Within r²SCAN with hybrid band edges, Ta$_{0.7}$Pr$_{0.3}$O$_{2.2}$ on a GaN substrate (remark: a learned potential made the glass; 4f levels left out) is found to have a hole tunneling barrier of 1.085 eV.
Within r²SCAN with HSE06 band edges, crystalline PtW on amorphous HfSiO4 (remark: a learned potential made the glass; doubtful) is found to have a p-type Schottky barrier height of 3.929 eV.
crystalline Hf$_3$AlC$_4$ on top of Al$_2$O$_3$, interfacial oxygen 7 nm⁻² was studied in r²SCAN with HSE06 band edges (remark: a learned potential made the glass; doubtful), where its p-type Schottky barrier height equals 4.262 eV.
Within r²SCAN with hybrid band edges, Hf$_{0.8}$Zr$_{0.2}$O$_{1.71}$N$_{0.19}$ on a GaN substrate (remark: a learned potential made the glass) is found to have a hole tunneling barrier of 0.634 eV.
Within r²SCAN with hybrid band edges, Hf$_{0.8}$Ta$_{0.2}$O$_{1.28}$N$_{0.55}$ on a 4H-SiC substrate (remark: a learned potential made the glass) is found to have a hole tunneling barrier of 1.07 eV.
Within r²SCAN with HSE06 band edges, crystalline Ti3WC4 on amorphous HfSiO4 with 4.5 O/nm² between them (remark: a learned potential made the glass; doubtful) is found to have a p-type Schottky barrier height of 4.702 eV.
amorphous La0.7Ga0.3O1.5 on GaN was studied in r²SCAN with hybrid band edges (remark: a learned potential made the glass), where its hole tunneling barrier equals 0.615 eV.
crystalline V$_3$HfN$_4$ on top of HfSiO$_4$ was studied in r²SCAN with HSE06 band edges (remark: a learned potential made the glass; doubtful), where its p-type Schottky barrier height equals 4.605 eV.
largely disordered BeTl on top of Al$_2$O$_3$ was studied in r²SCAN with HSE06 band edges (remark: a learned potential made the glass; doubtful), where its p-type Schottky barrier height equals 4.481 eV.
crystalline ScTaN$_2$ on top of Al$_2$O$_3$, interfacial oxygen 7 nm⁻² was studied in r²SCAN with HSE06 band edges (remark: a learned potential made the glass; doubtful), where its p-type Schottky barrier height equals 3.352 eV.
Within r²SCAN with hybrid band edges, Al$_{0.9}$Zr$_{0.1}$O$_{1.33}$N$_{0.15}$ on a GaN substrate (remark: a learned potential made the glass) is found to have a hole tunneling barrier of 1.099 eV.
Within r²SCAN with HSE06 band edges, AuTa on top of ZrO$_2$ (remark: a learned potential made the glass; doubtful) is found to have a p-type Schottky barrier height of 3.778 eV.